Calculations on cleavage along a (111) plane doped with Ni at Al sites in Al [Fm$\bar{3}$m, cubic] (nickel sheet concentration 3.63/nm², equivalent to 1 in every 4 primitive planar cells, neutral supercell, split at an interlayer distance of 2.30 Å) with RPBE on rescaled r²SCAN geometries (remark: not checked against measurements) yield a W$_{sep}$(with Ni) − W$_{sep}$(pure) per Ni atom for rigid cleavage of 0.39 eV, a rigid-block cohesive strength estimated at the separation of maximum traction in r2SCAN of 12.8 GPa and a peak traction change Δσ$_{max}$/σ$_{max}$,0 relative to the pure crystal (estimated at the r²SCAN peak opening) of 18.4 %.
Calculations on a surface W atom (bonded to H and 10 W, and to B of the adsorbate; level with the adsorbate-free surface's top heavy atom; one of 3 alike) beside the adsorbed product of the step BH3 → BH2* + H* on bare W(110) slab (0.88 nm⁻² coverage) with r²SCAN+rVV10 (remark: the product may have lower forms) yield a W-H bond distance of 2.12 angstrom, a length of the shortest tungsten–tungsten bond of 2.71 angstrom, a largest bonded W–W distance of 3.22 angstrom and a W–B bond length to the adsorbate of 2.16 angstrom.
Calculations on inward Si diffusion at Ir(111) (1.7 Si per nm², inward diffusion, most stable site on the surface to most stable site at 2.15–4.3 Å depth) with r²SCAN+rVV10 + harmonic transition-state theory on rescaled rev-vdW-DF2 geometries and vibrations (remark: not checked against measurements; the saddle leads to a state with a displaced host atom) yield a decadic logarithm of the 200 °C rate coefficient in s⁻¹ of -39.9, a decadic logarithm of the 300 °C rate coefficient in s⁻¹ of -30.8 and a decadic logarithm of the 400 °C rate coefficient in s⁻¹ of -24.4.
Calculations on the reaction O-Cu(hfac)* + HCOOH → O-Cu(O2CH)* + Hhfac (co-reactant's ligand exchange; following O-H* + Cu(hfac)2 → O-Cu(hfac)* + Hhfac; the grafted Cu is bonded to one O of the surface) on hydroxylated α-cristobalite SiO$_2$(101) with 4.9 single silanols per nm² (cell cross-section 1.63 nm² parallel to the surface) with r²SCAN+rVV10 (remark: not checked against measurements) yield an adsorption energy before reaction (negative if bound) of -1.29 eV, an E$_{rxn}$ (separated products vs. separated reactants) of 0.90 eV, an energy change from the separated reactants to the separated products, at the energetically preferred site found of 0.46 eV, a reaction energy to the adsorbed product state, referenced to the separated reactants, before desorption of -0.24 eV and a desorption energy of the volatile product of 1.14 eV.